crystal, space group, functional, reflectance (λ = 450 nm) [%], reflectance (λ = 550 nm) [%], reflectance (λ = 633 nm) [%], reflectance (λ = 650 nm) [%]
BaAgSn2, Cmcm, r2SCAN, 44, 48, 47, 46
Sr2Pd3CuSb4, P-4m2, r2SCAN, 30, 35, 55, 57
silver antimony selenide, I4_1/amd, r2SCAN, 61, 58, 60, 60
Sr2Pt3GaSi4, P-4m2, r2SCAN, 49, 51, 59, 60
Rh2Al9, P2_1/c, r2SCAN, 63, 58, 57, 58
MnFe15, Pm-3m, r2SCAN, 52, 55, 60, 61
Pd2Zn2In, P4/mbm, r2SCAN, 57, 61, 64, 63
BaSrIrO4, I4mm, r2SCAN, 15, 17, 14, 13
BaIr2Ga3, Cmcm, r2SCAN, 45, 48, 53, 54
AgSe, C2/c, r2SCAN, 45, 57, 58, 59
SrZnAl3, I-4m2, r2SCAN, 61, 57, 57, 57
Y5PTe4, I4/mmm, r²SCAN+rVV10, 25, 20, 22, 25
Y3Pd3Ga8, Immm, r2SCAN, 55, 58, 59, 59
Pd3PtSi4, Pm, r2SCAN, 49, 45, 45, 45
ordered Hf0.5Ti1.5CAs, P3m1, r2SCAN, 45, 45, 46, 46
InGa2, Cmmm, r2SCAN, 91, 91, 90, 90
Ti2Nb2GaC3, P6_3/mmc, r2SCAN, 46, 61, 60, 59
RhZn4Ga, C2/c, r2SCAN, 53, 59, 60, 60
Sr2Ag5Zn2, P4/mmm, r2SCAN, 76, 79, 78, 78
Cu3Sn4, R-3m, r2SCAN, 75, 79, 78, 78
V2PtGe, P4/mmm, r2SCAN, 48, 51, 53, 53
AcRuOsSi2, I-4m2, r2SCAN, 39, 42, 40, 40
Fe2PdAu, P4/mmm, r2SCAN, 51, 60, 66, 66
Pd3Ge4, R-3m, r2SCAN, 60, 59, 59, 60
stage-1 rubidium graphite, -, r2SCAN, 3, 42, 55, 56
SrIrGe2, Cmcm, r2SCAN, 35, 41, 44, 44
Y3AgAl2, P4/mmm, r2SCAN, 55, 60, 57, 57
CaLaZn2Ga2, P-3m1, r2SCAN, 47, 54, 57, 57
La2AgGa7, P4mm, r2SCAN, 61, 60, 62, 62
Y4S3, C2/m, r2SCAN, 49, 63, 62, 62
SrIr2Ge2, I4/mmm, r2SCAN, 41, 40, 44, 46
La3Pd2Cu, P4/mmm, r2SCAN, 48, 48, 47, 46